First-principles data

LAK on r2SCAN geometries predicts that a Zn atom (bonded to 5 O; to 4 O without the defect; 2.60 Å from the defect) at interstitial H (charge -1; as a hydroxyl; nearest metals Ga at 2.5 Å, Zn at 2.6 Å, Ga at 2.6 Å, In at 2.8 Å and Ga at 3.0 Å) in amorphous InGaZnO4 cooled from the melt at 270 K/ps (remark: such values missed their lab check; a learned potential made the glass; metals trap two of the electrons, and in HSE06 such forms are almost never as stable as charge +1; includes a lasting rearrangement of the glass) has a ⁶⁷Zn NMR quadrupolar coupling parameter C_Q of -33.7 MHz.
r2SCAN gives a Zn atom (with a share of the trapped electrons; neighbours O at 1.96, 1.99 and 2.30 Å; nearest metal Zn at 2.42 Å; 3.77 Å from the defect) at interstitial H (charge -1; as a hydroxyl; nearest metals Zn at 2.6 Å, In at 2.7 Å, In at 2.7 Å, In at 2.8 Å and Zn at 3.0 Å) in amorphous In-Ga-Zn oxide (In:Ga:Zn = 2:1:2) (remark: such values missed their lab check; a learned potential made the glass; metals trap two of the electrons, and in HSE06 such forms are almost never as stable as charge +1; includes a lasting rearrangement of the glass) a ⁶⁷Zn NMR quadrupolar coupling parameter C_Q of 28.3 MHz and an electric-field-gradient (EFG) asymmetry η of 0.43.
r2SCAN gives a Zn atom (bonded to 4 O; 3.93 Å from the defect) at interstitial H (charge -1; as a hydroxyl; nearest metals Zn at 2.5 Å, Zn at 2.5 Å, Zn at 2.6 Å, Zn at 2.6 Å and Zn at 3.1 Å) in amorphous gallium zinc oxide with an atomic Ga:Zn ratio of 1:5 (remark: such values missed their lab check; a learned potential made the glass; metals trap two of the electrons, and in HSE06 such forms are almost never as stable as charge +1; includes a lasting rearrangement of the glass) a ⁶⁷Zn NMR quadrupolar coupling parameter C_Q of -18.2 MHz and an electric-field-gradient (EFG) asymmetry η of 0.34.
r2SCAN with semicore states predicts that a Zn atom (bonded to 5 O at 1.90 to 2.19 Å) in non-crystalline In–Ga–Zn oxide with [In]:[Ga]:[Zn] = 1:1:2 (sample 4, generated by quenching, no defect introduced) (remark: such values missed their lab check; a learned potential made the glass) has a ⁶⁷Zn NMR quadrupolar coupling parameter C_Q of -23.5 MHz.
LAK on r2SCAN geometries gives a Zn atom (bonded to 4 O at 1.94 to 2.13 Å) in amorphous gallium zinc oxide with an atomic Ga:Zn ratio of 1:2 (sample 2, generated by quenching, no defect introduced) (remark: such values missed their lab check; a learned potential made the glass) a ⁶⁷Zn NMR quadrupolar coupling parameter C_Q of 32.1 MHz.
HSE06 on r2SCAN geometries gives a Zn atom (bonded to 5 O; 2.40 Å from the defect) at interstitial H (charge -1; as a hydroxyl; nearest metals Zn at 2.4 Å, Zn at 2.4 Å, Zn at 2.6 Å, Zn at 2.7 Å and In at 2.7 Å) in non-crystalline In–Ga–Zn oxide with [In]:[Ga]:[Zn] = 1:3:6 (remark: such values missed their lab check; a learned potential made the glass; it may ionize in a larger cell; metals trap two of the electrons, and in HSE06 such forms are almost never as stable as charge +1) a ⁶⁷Zn NMR quadrupolar coupling parameter C_Q of 21.8 MHz.
r2SCAN predicts that a Zn atom (bonded to 4 O at 1.96 to 2.00 Å) (the 3rd highest in coupling of 3 such) in amorphous indium zinc oxide with an atomic In:Zn ratio of 1:2 (sample 1, generated by quenching, no defect introduced) (remark: such values missed their lab check; a learned potential made the glass) has a ⁶⁷Zn NMR quadrupolar coupling parameter C_Q of 7.5 MHz and an electric-field-gradient (EFG) asymmetry η of 0.66.
LAK on r2SCAN geometries predicts that a Zn atom (bonded to 5 O; 3.31 Å from the defect) at interstitial H (charge -1; as H on metal; nearest metals Zn at 1.6 Å, Zn at 1.7 Å, Zn at 2.4 Å, Zn at 2.6 Å and Zn at 3.1 Å) in amorphous indium zinc oxide with an atomic In:Zn ratio of 1:5 (remark: such values missed their lab check; a learned potential made the glass; usually not the lowest form at this charge) has a ⁶⁷Zn NMR quadrupolar coupling parameter C_Q of 22.8 MHz.
LAK on r2SCAN geometries gives a Zn atom (bonded to 5 O; 2.81 Å from the defect) at interstitial H (charge -1; as a hydroxyl; nearest metals In at 2.6 Å, In at 2.6 Å, Ga at 2.7 Å, Zn at 2.8 Å and In at 3.1 Å) in non-crystalline In–Ga–Zn oxide with [In]:[Ga]:[Zn] = 3:1:2 (remark: such values missed their lab check; a learned potential made the glass; it may ionize in a larger cell; metals trap two of the electrons, and in HSE06 such forms are almost never as stable as charge +1) a ⁶⁷Zn NMR quadrupolar coupling parameter C_Q of 27.9 MHz.
LAK on r2SCAN geometries predicts that a Zn atom (bonded to 4 O; 3.80 Å from the defect) at interstitial H (charge +1; as a hydroxyl; nearest metals Zn at 2.1 Å, Zn at 2.4 Å, In at 2.6 Å, In at 2.7 Å and Zn at 2.7 Å) in amorphous In-Zn oxide (In:Zn = 1:3) (remark: such values missed their lab check; a learned potential made the glass; includes a lasting rearrangement of the glass; the sign means little, as η is near 1) has a ⁶⁷Zn NMR quadrupolar coupling parameter C_Q of -17.0 MHz.
r2SCAN gives a Zn atom (bonded to 5 O; 3.93 Å from the defect) at interstitial H (charge -1; as H on metal; nearest metals Ga at 1.6 Å, Ga at 2.4 Å, Ga at 2.9 Å, Ga at 3.0 Å and Zn at 3.1 Å) in amorphous gallium zinc oxide with an atomic Ga:Zn ratio of 5:1 (remark: such values missed their lab check; a learned potential made the glass; usually not the lowest form at this charge) a ⁶⁷Zn NMR quadrupolar coupling parameter C_Q of 9.4 MHz and an electric-field-gradient (EFG) asymmetry η of 0.87.
LAK on r2SCAN geometries gives a Zn atom (bonded to 5 O at 1.90 to 2.43 Å) in amorphous In-Ga-Zn oxide (In:Ga:Zn = 1:4:1) (defect-free, quenched sample 2) (remark: such values missed their lab check; a learned potential made the glass) a ⁶⁷Zn NMR quadrupolar coupling parameter C_Q of -8.1 MHz.